rev-vdW-DF2 run on Ga2TeS (Cm) finished: shear modulus (VRH average) = 16.65 GPa, isotropic Young's modulus in the Voigt–Reuss–Hill (VRH) scheme = 41.81 GPa, Hill-averaged Poisson ratio = 0.255
SevenNet-l3i5 (machine-learned potential) run on Li₆O₈SbV (P2, No. 3) finished: shear modulus (VRH average) = 45.75 GPa, isotropic Young's modulus in the Voigt–Reuss–Hill (VRH) scheme = 115.0 GPa, highest zone-center phonon frequency of the computed cell = 742.2 1/cm, enthalpy of mixing ΔH_mix from the P2/c end members Li₃VO₄ and Li₃SbO₄ = 8.974 meV atom⁻¹, Hill-averaged Poisson ratio = 0.257, speed of sound (longitudinal, polycrystalline) = 6.072 km s⁻¹
r2SCAN meta-GGA run on Cu₃InO₂ (Cmce, No. 64) finished: shear modulus (VRH average) = 7.00 GPa, isotropic Young's modulus in the Voigt–Reuss–Hill (VRH) scheme = 20.20 GPa, Hill-averaged Poisson ratio = 0.443, speed of sound (longitudinal, polycrystalline) = 3.402 km s⁻¹, transverse elastic wave velocity in the polycrystal = 1.090 km s⁻¹, θ_D from the mean sound velocity = 147.1 K
EAM (force field) run on AuFePt₂ (P4/mmm, No. 123) (remark: doubtful: it relaxed to a cell whose proportions differ from the given one's by over 8%) finished: shear modulus (VRH average) = 47.27 GPa, isotropic Young's modulus in the Voigt–Reuss–Hill (VRH) scheme = 132.3 GPa, elastic constant C11 = 314.7 GPa, elastic constant C12 = 185.2 GPa, elastic constant C13 = 204.4 GPa, elastic constant C33 = 212.8 GPa
PET-OMat-S (machine-learned potential) run on Ge₅Se₆ (C2/m, No. 12) finished: shear modulus (VRH average) = 21.90 GPa, isotropic Young's modulus in the Voigt–Reuss–Hill (VRH) scheme = 54.89 GPa, Hill-averaged Poisson ratio = 0.253, speed of sound (longitudinal, polycrystalline) = 3.508 km s⁻¹, transverse elastic wave velocity in the polycrystal = 2.016 km s⁻¹, θ_D from the mean sound velocity = 232.9 K
MACE-MPA-0 (machine-learned potential) run on MnAuCuAl (F-43m) finished: shear modulus (VRH average) = 29.43 GPa, isotropic Young's modulus in the Voigt–Reuss–Hill (VRH) scheme = 81.86 GPa, elastic constant C11 = 134.9 GPa, elastic constant C12 = 119.9 GPa, elastic constant C44 = 66.28 GPa, Hill-averaged Poisson ratio = 0.391
DFT (PBEsol) run on CdHg2S3 (Cc) finished: shear modulus (VRH average) = 16.21 GPa, isotropic Young's modulus in the Voigt–Reuss–Hill (VRH) scheme = 44.64 GPa, Hill-averaged Poisson ratio = 0.377, speed of sound (longitudinal, polycrystalline) = 3.499 km s⁻¹, transverse elastic wave velocity in the polycrystal = 1.554 km s⁻¹, θ_D from the mean sound velocity = 178.2 K
PET-OMAD-S+D3(BJ) (machine-learned potential) run on Sb₂SeTe₂ (P2/m, No. 10) finished: shear modulus (VRH average) = 19.73 GPa, isotropic Young's modulus in the Voigt–Reuss–Hill (VRH) scheme = 52.01 GPa, Hill-averaged Poisson ratio = 0.318
PET-OMat-S (machine-learned potential) run on C₃Si₇Sn₂ (Cm, No. 8) finished: shear modulus (VRH average) = 30.14 GPa, isotropic Young's modulus in the Voigt–Reuss–Hill (VRH) scheme = 82.16 GPa, highest zone-center phonon frequency of the computed cell = 725.0 1/cm, Hill-averaged Poisson ratio = 0.363, theoretical Vickers hardness (H_v, empirical model) = 4.550 GPa, speed of sound (longitudinal, polycrystalline) = 6.009 km s⁻¹
PET-OMat-S (machine-learned potential) run on Ba2SnPbRh2Ge4 (Amm2) finished: shear modulus (VRH average) = 29.25 GPa, isotropic Young's modulus in the Voigt–Reuss–Hill (VRH) scheme = 76.58 GPa, highest zone-center phonon frequency of the computed cell = 205.2 1/cm, enthalpy of mixing ΔH_mix from the I4mm end members BaSnRhGe₂ and BaPbRhGe₂ = -0.933 meV atom⁻¹, Hill-averaged Poisson ratio = 0.309, speed of sound (longitudinal, polycrystalline) = 3.740 km s⁻¹
EAM (force field) run on AgAu₈Pd₂ (C2/m, No. 12) finished: shear modulus (VRH average) = 32.82 GPa, isotropic Young's modulus in the Voigt–Reuss–Hill (VRH) scheme = 92.36 GPa, Hill-averaged Poisson ratio = 0.407, speed of sound (longitudinal, polycrystalline) = 3.473 km s⁻¹, transverse elastic wave velocity in the polycrystal = 1.376 km s⁻¹, θ_D from the mean sound velocity = 182.3 K
PET-OMat-S (machine-learned potential) run on Ge₃Pt₁₂Si (Cm, No. 8) finished: shear modulus (VRH average) = 43.59 GPa, isotropic Young's modulus in the Voigt–Reuss–Hill (VRH) scheme = 121.5 GPa, highest zone-center phonon frequency of the computed cell = 347.1 1/cm, enthalpy of mixing ΔH_mix from the C2/m end members Pt₃Si and Pt₃Ge = 2.540 meV atom⁻¹, Hill-averaged Poisson ratio = 0.394, speed of sound (longitudinal, polycrystalline) = 3.797 km s⁻¹
PET-OMAD-S (machine-learned potential) run on As₂B₈Bi₃P₂Sb (Pm, No. 6) finished: shear modulus (VRH average) = 67.97 GPa, isotropic Young's modulus in the Voigt–Reuss–Hill (VRH) scheme = 169.4 GPa, highest zone-center phonon frequency of the computed cell = 756.3 1/cm, enthalpy of mixing ΔH_mix from the R3m end members B₄PAsSb₂ and B₄PAsBi₂ = 0.681 meV atom⁻¹, Hill-averaged Poisson ratio = 0.246, speed of sound (longitudinal, polycrystalline) = 5.433 km s⁻¹
PET-OMAD-S (machine-learned potential) run on HfN₅NbZr₃ (I4mm, No. 107) finished: shear modulus (VRH average) = 141.0 GPa, isotropic Young's modulus in the Voigt–Reuss–Hill (VRH) scheme = 357.7 GPa, elastic constant C11 = 429.6 GPa, elastic constant C12 = 225.9 GPa, elastic constant C13 = 119.3 GPa, elastic constant C33 = 528.2 GPa
PET-OMat-S (machine-learned potential) run on Al₂Ga₂SeTe₅ (P1, No. 1) finished: shear modulus (VRH average) = 13.03 GPa, isotropic Young's modulus in the Voigt–Reuss–Hill (VRH) scheme = 32.24 GPa, highest zone-center phonon frequency of the computed cell = 341.7 1/cm, enthalpy of mixing ΔH_mix from the Cc end members GaAlTe₃ and GaAlSe₃ = 1.524 meV atom⁻¹, Hill-averaged Poisson ratio = 0.238, speed of sound (longitudinal, polycrystalline) = 2.824 km s⁻¹
PET-OMat-S (machine-learned potential) run on Zr4FeCu3 (P4/mmm) finished: shear modulus (VRH average) = 29.99 GPa, isotropic Young's modulus in the Voigt–Reuss–Hill (VRH) scheme = 82.83 GPa, elastic constant C11 = 144.3 GPa, elastic constant C12 = 97.95 GPa, elastic constant C13 = 103.7 GPa, elastic constant C33 = 144.7 GPa
PET-OMat-S (machine-learned potential) run on MgZrPdCu (F-43m) finished: shear modulus (VRH average) = 32.68 GPa, isotropic Young's modulus in the Voigt–Reuss–Hill (VRH) scheme = 89.12 GPa, elastic constant C11 = 137.2 GPa, elastic constant C12 = 94.49 GPa, elastic constant C44 = 43.47 GPa, Hill-averaged Poisson ratio = 0.363
DFT (PBEsol) run on ScInS2 (P63/mmc) finished: shear modulus (VRH average) = 33.23 GPa, isotropic Young's modulus in the Voigt–Reuss–Hill (VRH) scheme = 82.80 GPa, elastic constant C11 = 95.99 GPa, elastic constant C12 = 29.12 GPa, elastic constant C13 = 30.50 GPa
PET-OMat-S (machine-learned potential) run on Mg3Ga (Cmcm) finished: shear modulus (VRH average) = 20.90 GPa, isotropic Young's modulus in the Voigt–Reuss–Hill (VRH) scheme = 53.59 GPa, Hill-averaged Poisson ratio = 0.282, speed of sound (longitudinal, polycrystalline) = 4.949 km s⁻¹, transverse elastic wave velocity in the polycrystal = 2.726 km s⁻¹, θ_D from the mean sound velocity = 327.6 K
MACE-MPA-0 (machine-learned potential) run on Ba₃O₉PbZr₂ (P-3m1, No. 164) finished: shear modulus (VRH average) = 71.85 GPa, isotropic Young's modulus in the Voigt–Reuss–Hill (VRH) scheme = 182.5 GPa, elastic constant C11 = 225.9 GPa, elastic constant C12 = 83.28 GPa, elastic constant C13 = 87.96 GPa, elastic constant C33 = 221.3 GPa
PET-MAD-S 1.6 (machine-learned potential) run on MoPtTiV (F-43m, No. 216) finished: shear modulus (VRH average) = 74.89 GPa, isotropic Young's modulus in the Voigt–Reuss–Hill (VRH) scheme = 200.0 GPa, elastic constant C11 = 277.1 GPa, elastic constant C12 = 165.0 GPa, elastic constant C44 = 90.90 GPa, Hill-averaged Poisson ratio = 0.335
PET-MAD-S 1.6 (machine-learned potential) run on Pt2Pd4In (C2/m) finished: shear modulus (VRH average) = 48.42 GPa, isotropic Young's modulus in the Voigt–Reuss–Hill (VRH) scheme = 133.0 GPa, Hill-averaged Poisson ratio = 0.373, speed of sound (longitudinal, polycrystalline) = 4.111 km s⁻¹, transverse elastic wave velocity in the polycrystal = 1.850 km s⁻¹, θ_D from the mean sound velocity = 248.6 K
MACE-MPA-0 (machine-learned potential) run on Cu2AlTeSe2 (Cmc21) finished: shear modulus (VRH average) = 16.47 GPa, isotropic Young's modulus in the Voigt–Reuss–Hill (VRH) scheme = 44.79 GPa, Hill-averaged Poisson ratio = 0.360, speed of sound (longitudinal, polycrystalline) = 3.847 km s⁻¹, transverse elastic wave velocity in the polycrystal = 1.800 km s⁻¹, θ_D from the mean sound velocity = 209.3 K
PET-MAD-S 1.6 (machine-learned potential) run on Si₄Ta₃TiV₄ (I4mm, No. 107) finished: shear modulus (VRH average) = 59.39 GPa, isotropic Young's modulus in the Voigt–Reuss–Hill (VRH) scheme = 160.2 GPa, highest zone-center phonon frequency of the computed cell = 429.7 1/cm, enthalpy of mixing ΔH_mix from the P4/nmm end members TaVSi and TiVSi = -4.394 meV atom⁻¹, Hill-averaged Poisson ratio = 0.349, speed of sound (longitudinal, polycrystalline) = 5.428 km s⁻¹
PET-OMat-S (machine-learned potential) run on MoO₄Zn (C2/m, No. 12) finished: shear modulus (VRH average) = 26.33 GPa, isotropic Young's modulus in the Voigt–Reuss–Hill (VRH) scheme = 71.94 GPa, Hill-averaged Poisson ratio = 0.366
DFT (PBEsol) run on Cs2NiBr5 (I4mm) finished: shear modulus (VRH average) = 5.48 GPa, isotropic Young's modulus in the Voigt–Reuss–Hill (VRH) scheme = 14.11 GPa, elastic constant C11 = 16.43 GPa, elastic constant C12 = 6.81 GPa, elastic constant C13 = 9.09 GPa, elastic constant C33 = 16.68 GPa
PET-OMat-S (machine-learned potential) run on CFe₂Si₂Zr₂ (C2/m, No. 12) finished: shear modulus (VRH average) = 110.3 GPa, isotropic Young's modulus in the Voigt–Reuss–Hill (VRH) scheme = 274.8 GPa, Hill-averaged Poisson ratio = 0.246, speed of sound (longitudinal, polycrystalline) = 7.213 km s⁻¹, transverse elastic wave velocity in the polycrystal = 4.187 km s⁻¹, θ_D from the mean sound velocity = 578.6 K
DFT (PBEsol) run on BaO₃Pd (C2/m, No. 12) finished: shear modulus (VRH average) = 31.12 GPa, isotropic Young's modulus in the Voigt–Reuss–Hill (VRH) scheme = 82.96 GPa, Hill-averaged Poisson ratio = 0.333, speed of sound (longitudinal, polycrystalline) = 4.329 km s⁻¹, transverse elastic wave velocity in the polycrystal = 2.167 km s⁻¹
PET-OMat-S (machine-learned potential) run on CSi₂Sn (P2/m, No. 10) finished: shear modulus (VRH average) = 42.04 GPa, isotropic Young's modulus in the Voigt–Reuss–Hill (VRH) scheme = 106.5 GPa, highest zone-center phonon frequency of the computed cell = 998.9 1/cm, Hill-averaged Poisson ratio = 0.267, speed of sound (longitudinal, polycrystalline) = 5.658 km s⁻¹, transverse elastic wave velocity in the polycrystal = 3.192 km s⁻¹
PET-OMat-S (machine-learned potential) run on CoRh₄ (C2/m, No. 12) finished: shear modulus (VRH average) = 131.9 GPa, isotropic Young's modulus in the Voigt–Reuss–Hill (VRH) scheme = 327.2 GPa, elastic constant C11 = 415.1 GPa, elastic constant C12 = 120.8 GPa, elastic constant C13 = 100.4 GPa, elastic constant C33 = 416.2 GPa
SevenNet-l3i5+D3(BJ) (machine-learned potential) run on Br₃Cl₃LiRbSn (P1, No. 1) finished: shear modulus (VRH average) = 4.78 GPa, isotropic Young's modulus in the Voigt–Reuss–Hill (VRH) scheme = 12.71 GPa, highest zone-center phonon frequency of the computed cell = 311.4 1/cm, enthalpy of mixing ΔH_mix from the P312 end members RbLiSnCl₆ and RbLiSnBr₆ = -0.607 meV atom⁻¹, Hill-averaged Poisson ratio = 0.329, speed of sound (longitudinal, polycrystalline) = 2.379 km s⁻¹
PET-OMat-S (machine-learned potential) run on Ca₃GaMg₂ (Cmmm, No. 65) finished: shear modulus (VRH average) = 16.27 GPa, isotropic Young's modulus in the Voigt–Reuss–Hill (VRH) scheme = 40.84 GPa, Hill-averaged Poisson ratio = 0.255, speed of sound (longitudinal, polycrystalline) = 4.639 km s⁻¹, transverse elastic wave velocity in the polycrystal = 2.660 km s⁻¹, θ_D from the mean sound velocity = 287.3 K